{"formula": "Al5CuY3", "sg": "P-62m", "xc": "PET-MAD-S 1.6 (machine-learned potential)", "mean atomic volume [A^3/atom]": 20.3}
{"formula": "Fe6InPb5", "sg": "Imm2", "xc": "PET-OMat-S (machine-learned potential)", "bulk modulus B [GPa]": 64}
{"formula": "HfTi2Mo", "sg": "Immm", "xc": "MS0", "calculated band-gap energy [eV]": 0.00}
{"formula": "PbS2Se2Ti", "sg": "P3m1", "xc": "LDA", "E_f [eV atom⁻¹]": -0.61}